Computed values

| crystal | space group | case | method | remark | result |
|---|---|---|---|---|---|
| α-As2Te3 | C2/m | Sn on Te's site, on the 4i site with 3 As neighbours at a mean 2.80 Å | DFT-HSE06 | a charge may not be stable; unreliable, as a larger cell changes the relaxation energy greatly; this method missed its lab check on levels | relaxation energy (hole capture at charge -1) 0.33 eV; mean phonon energy (hole capture at charge -1) 7 meV |
| hexagonal cobalt metal | P6₃/mmc, no. 194 | freestanding nanowire (growth direction [0001], diameter 0.85 nm), 22-atom repeat unit | RPBE on rescaled PBEsol geometries | - | density of states at the Fermi level 1.24 states/(eV atom) |
| reaction Al(CH3CH(CH2)CH3)2(Me-amd)* → Al(CH3CH(CH2)CH3)(Me-amd)* + CH3CH(CH2)CH3* on Al-terminated RuAl(100) | - | Me-amd: N,N'-dimethylacetamidinate | r2SCAN+rVV10//rev-vdW-DF2 | this method puts whole depositions too far uphill | reaction energy (each species adsorbed separately) 0.12 eV |
| beta-gallia | - | Pt_Ga defect, charge-state-specific ground-state geometry | DFT-r2SCAN | the supercell may bias an open shell's anisotropy; not checked against measurements | slope of the formation energy with tensile biaxial strain in the (001) plane (charge 0) -113 meV/%; slope of the formation energy with tensile strain under uniaxial stress along [100] (charge 0) 1 meV/% |
| Ir(111) slab with a p(2×2) array of O adatoms in threefold fcc positions (¼ monolayer) | - | Cl atom (bonded to Ir of the surface) of reacted TaCl5 (split into Cl4Ta (on Ir and O) and Cl (on Ir)), surface concentration Γ = 0.98 nm⁻² | r2SCAN ΔSCF on r2SCAN+rVV10 geometries | its lab check passed, but had no case like this; other products may be lower | core-level Cl 2p3/2 binding energy (from the Fermi level, calibrated to one measured line) 196.77 eV |
| gas-phase electron-impact dissociative ionization SiCl₂(CO) + e⁻ → CO⁺ + SiCl₂ + 2e⁻ | - | - | PBE0-D3(BJ)//ωB97X-D3(BJ) | not checked against measurements | thermochemical threshold energy at 0 K 14.09 eV |
| cubic copper | Fm3̄m, no. 225 | interstitial B paired with interstitial H, 108-site cell, pair separation 2.73 Å, 2 common host neighbours, B with 6 and H with 6 Cu neighbours | DFT-r2SCAN | not checked against measurements; the lone B has another site of nearly the same energy | binding energy (positive if they attract) -0.050 eV |
| ferroelectric LN | - | Ga_Nb defect | DFT-HSE06 | - | distance from the Ga atom to its nearest neighbour, O (charge -2) 1.93 Å; displacement of the Ga atom from the lattice site (charge -2) 0.03 Å |